[HSE06] Ni2SnSb (space group P-6m2), biaxially strained by +2.25% in the (11-20) plane: calculated band gap Eg = 0.00 eV